Calculated properties

| compound | symmetry | case | method | result |
|---|---|---|---|---|
| monoclinic SrGe2I6 | C2/m | - | r2SCAN+rVV10 | formation energy -1.09 eV/atom |
| monoclinic Sc2AlNbO7 | Cm | neutral oxygen vacancy (V_{O}) (site 2 of 5), 33-atom cell, from the pure elements | MACE-MPA-0 (machine-learned potential) | formation energy 5.65 eV |